{"formula": "phase change ZrCl4 (solid) → ZrCl4 (gas)", "case": "chain structure, P2/c, Z = 2 (primitive cell)", "xc": "PBE0-D4//rev-vdW-DF2", "remark": "the same calculation in rev-vdW-DF2 missed its lab check on differences between like compounds", "static sublimation energy without vibrational contributions [kJ mol⁻¹]": 95.0, "ΔH_subl at T = 298 K [kJ mol⁻¹]": 90.2, "D4 vdW part of the vibrationless sublimation energy [kJ mol⁻¹]": 66.1}
{"formula": "solid Hf(C8H13O3)2(OiPr)2 (C8H13O3 has SMILES CC([O-])=CC(=O)OC(C)(C)C)", "case": "molecular crystal, space group C2/c, 2 formula units per primitive cell", "xc": "PBE0-D4//rev-vdW-DF2", "remark": "the same calculation in rev-vdW-DF2 missed its lab check on differences between like compounds", "static sublimation energy without vibrational contributions [kJ mol⁻¹]": 119.3, "ΔH_subl at T = 298 K [kJ mol⁻¹]": 115.7, "D4 vdW part of the vibrationless sublimation energy [kJ mol⁻¹]": 136.2}
{"formula": "the sublimation 1/2 Ir2(cod)2(OEt)2(s) → IrC10H17O(g)", "case": "molecular crystal, space group P2/c, 2 formula units per primitive cell", "xc": "r2SCAN-D4//rev-vdW-DF2", "remark": "the same calculation in rev-vdW-DF2 missed its lab check on differences between like compounds", "static sublimation energy without vibrational contributions [kJ mol⁻¹]": 214.2, "enthalpy of sublimation at 298 K, estimated as the static sublimation energy minus 2RT [kJ mol⁻¹]": 209.3}
{"formula": "solid Al(C8H19N2)Cl2 (C8H19N2 has SMILES CN(C)CC[N-]C(C)(C)C)", "case": "crystal type: molecular, space group: P21, formula units per primitive cell: 2", "xc": "r2SCAN-D4//rev-vdW-DF2", "remark": "the same calculation in rev-vdW-DF2 missed its lab check on differences between like compounds", "static sublimation energy without vibrational contributions [kJ mol⁻¹]": 102.5, "enthalpy of sublimation at 298 K, estimated as the static sublimation energy minus 2RT [kJ mol⁻¹]": 97.6, "D4 vdW part of the vibrationless sublimation energy [kJ mol⁻¹]": 53.8}
{"formula": "sublimation Zn(C4H7O2)2(s) → Zn(C4H7O2)2(g) (C4H7O2 has SMILES CC(C)C(=O)[O-])", "case": "chain structure, space group P21, 4 formula units per primitive cell", "xc": "r2SCAN+rVV10//rev-vdW-DF2", "remark": "the same calculation in rev-vdW-DF2 missed its lab check on differences between like compounds; the volume may be wrong, to judge by measurements", "static sublimation energy without vibrational contributions [kJ mol⁻¹]": 207.4, "enthalpy of sublimation at 298 K, estimated as the static sublimation energy minus 2RT [kJ mol⁻¹]": 202.4}
{"formula": "solid Ga(C7H13N2)(Me)2 (C7H13N2 has SMILES CN=C(C)C=C(C)[N-]C)", "case": "molecular crystal, space group Pmmn, 2 formula units per primitive cell, hypothetical packing copied from the Al analogue", "xc": "rev-vdW-DF2", "remark": "this method missed its lab check on differences between like compounds; this functional's sublimation energies depend on the pseudopotentials", "static sublimation energy without vibrational contributions [kJ mol⁻¹]": 102.0, "ΔH_subl at T = 298 K [kJ mol⁻¹]": 96.8, "E_coh (relative to isolated molecules at the in-crystal geometry) [kJ mol⁻¹]": 103.6, "molecular relaxation energy (gas-phase minimum minus isolated molecule at its crystal geometry) [kJ mol⁻¹]": -1.6}
{"formula": "In(acac)3 in the solid state", "case": "molecular solid, P21/c, 4 f.u. per primitive cell, assumed isostructural with the chromium analogue", "xc": "r2SCAN+rVV10//rev-vdW-DF2", "remark": "the same calculation in rev-vdW-DF2 missed its lab check on differences between like compounds", "static sublimation energy without vibrational contributions [kJ mol⁻¹]": 147.3, "ΔH_subl at T = 298 K [kJ mol⁻¹]": 143.1}
{"formula": "solid Hf(C5H4Me)2Cl2", "case": "orthorhombic molecular crystal, Pnma (No. 62), Z = 4", "xc": "r2SCAN-D4//rev-vdW-DF2", "remark": "the same calculation in rev-vdW-DF2 missed its lab check on differences between like compounds", "static sublimation energy without vibrational contributions [kJ mol⁻¹]": 106.1, "ΔH_subl at T = 298 K [kJ mol⁻¹]": 100.9, "D4 vdW part of the vibrationless sublimation energy [kJ mol⁻¹]": 58.3}
{"formula": "Mn(CO)5Cl(s)", "case": "orthorhombic molecular crystal, Pnma (No. 62), Z = 4", "xc": "PBE0-D4//rev-vdW-DF2", "remark": "the same calculation in rev-vdW-DF2 missed its lab check on differences between like compounds", "static sublimation energy without vibrational contributions [kJ mol⁻¹]": 87.9, "ΔH_subl at T = 298 K [kJ mol⁻¹]": 82.9, "D4 vdW part of the vibrationless sublimation energy [kJ mol⁻¹]": 79.2}
{"formula": "solid C14H42Si7 (SMILES C[Si](C)(C)[Si]1([Si](C)(C)C)[Si](C)(C)[Si](C)(C)[Si](C)(C)[Si]1(C)C)", "case": "crystal type: molecular, space group: C2, formula units per primitive cell: 2", "xc": "r2SCAN-D4//rev-vdW-DF2", "remark": "the same calculation in rev-vdW-DF2 missed its lab check on differences between like compounds", "static sublimation energy without vibrational contributions [kJ mol⁻¹]": 104.0, "enthalpy of sublimation at 298 K, estimated as the static sublimation energy minus 2RT [kJ mol⁻¹]": 99.0, "D4 vdW part of the vibrationless sublimation energy [kJ mol⁻¹]": 80.4}
{"formula": "Ni(C5H5)2(s)", "case": "crystalline molecular solid, P21/c, 2 formula units per primitive unit cell, crystallographic disorder removed in the model", "xc": "rev-vdW-DF2", "remark": "this method missed its lab check on differences between like compounds; this functional's sublimation energies depend on the pseudopotentials", "static sublimation energy without vibrational contributions [kJ mol⁻¹]": 83.8, "ΔH_subl at T = 298 K [kJ mol⁻¹]": 77.6, "E_coh (relative to isolated molecules at the in-crystal geometry) [kJ mol⁻¹]": 84.7, "molecular relaxation energy (gas-phase minimum minus isolated molecule at its crystal geometry) [kJ mol⁻¹]": -0.9}
{"formula": "solid Ga(C14H26N3)(Et)2 (C14H26N3 has SMILES CC(C)(C)NCc1ccc(CNC(C)(C)C)[n-]1)", "case": "molecular solid, P21/c, 4 f.u. per primitive cell, assumed isostructural with the aluminum analogue", "xc": "rev-vdW-DF2", "remark": "this method missed its lab check on differences between like compounds; the molecule's bonding changes as it leaves the crystal; this functional's sublimation energies depend on the pseudopotentials", "static sublimation energy without vibrational contributions [kJ mol⁻¹]": 150.7, "enthalpy of sublimation at 298 K, estimated as the static sublimation energy minus 2RT [kJ mol⁻¹]": 145.7, "E_coh (relative to isolated molecules at the in-crystal geometry) [kJ mol⁻¹]": 162.5, "molecular relaxation energy (gas-phase minimum minus isolated molecule at its crystal geometry) [kJ mol⁻¹]": -11.9}